First-principles data

crystal, system, method, remark, Gibbs energy change at 25 °C on going from the structure at the foot of the ωB97M-V barrier to the one at its top [kJ mol⁻¹]
breaking of the Si–O linkage by the HF₂⁻ ion in water for phosphosilicate glass modeled as the Si(OH)₃-OPO(OH)₂ cluster, "associative attack at 1 molar etchant, with 3 more water molecules included explicitly", B3LYP-D4/C-PCM, this method missed its lab check, 17.8
"reaction of HCl with the Si native oxide cluster model Si(OSiH₃)₃-H in water, breaking the Si–H bond", "1 M pre-complexed etchant, +3 explicit H2O, direct reaction, no adduct formed", B3LYP-D4/C-PCM, this method missed its lab check, 143.4
"aqueous wet-etch step in which water, with help from HF, breaks the Si-F bond of the fluorinated SiO₂ model cluster Si(OSiH₃)₂(OH)-F", "associative attack at 1 molar etchant, with 3 more water molecules included explicitly", B3LYP-D4/C-PCM, this method missed its lab check, 77.5
Si–Si backbond rupture by OH⁻ in an aqueous medium at a Si(100) site modeled as SiH₂-Si on an edge of a Si10 cage with H termination, "associative attack at 1 molar etchant, with 3 more water molecules included explicitly", B3LYP-D4/C-PCM, this method missed its lab check, 65.1
aqueous cleavage of the B-O bond of B(OH)2-OPO(OH)2 (a cluster model of borophosphosilicate glass) by OH⁻, "associative attack at 1 molar etchant, with 3 more water molecules included explicitly", B3LYP-D4/C-PCM, this method missed its lab check, 35.2
HF₂⁻-induced rupture of the Si–C bond of Si(OH)₃-CH₂CH₂SiH₃ (a molecular model of SiC or SiCO) in aqueous media, "microsolvated by 3 additional H2O, c(etchant) = 1 mol/L, direct path without an adduct", B3LYP-D4/C-PCM, this method missed its lab check, 184.8
H₃PO₄-mediated Si–N bond cleavage in the Si(NHSiH₃)₂(NH₂)-NHSiH₃ cluster model of SiN_x in water, "associative attack at 1 molar etchant, with 3 more water molecules included explicitly", B3LYP-D4/C-PCM, this method missed its lab check; ωB97M-V's Si-N barriers are far below those from measured etch rates, 44.4
F⁻-mediated splitting of Si(OH)₃-NHBH₂ (SiBN model cluster) at its Si–N bond under aqueous conditions, "associative attack at 1 molar etchant, with 3 more water molecules included explicitly", B3LYP-D4/C-PCM, this method missed its lab check; ωB97M-V's Si-N barriers are far below those from measured etch rates, 109.5
acid hydrolysis of the Si–N bond in the silicon nitride cluster model Si(NH₂)₂(OH)-NHSiH₃ by H₃O⁺ in aqueous solution, "associative attack at 1 molar etchant, with 3 more water molecules included explicitly", B3LYP-D4/C-PCM, "this method missed its lab check; probably overstates the barrier, as another protonated group would leave first; ωB97M-V's Si-N barriers are far below those from measured etch rates", 64.2
"Si(SiH₃)₂(OH)-SiH₃ + HO₂⁻ (aqueous Si–Si cleavage, O–O bond retained, Si cluster model)", "associative attack at 1 molar etchant, with 3 more water molecules included explicitly", B3LYP-D4/C-PCM, this method missed its lab check, 65.0
reaction in which H₂O₂ in water oxidizes the germanium–silicon bond of the SiGe model cluster Ge(GeH₃)₂(OH)-SiH₃, "1 M etchant, +3 explicit H2O, multi-step oxidation", B3LYP-D4/C-PCM, this method missed its lab check; ωB97M-V's barriers for Ge and SiGe are far above those from measured etch rates, 80.2
Si–Si backbond rupture by OH⁻ in an aqueous medium at a Si(100) site modeled as Si(OH)F-Si on an edge of a Si10 cage with H termination, "associative attack at 1 molar etchant, with 3 more water molecules included explicitly", B3LYP-D4/C-PCM, this method missed its lab check, 67.4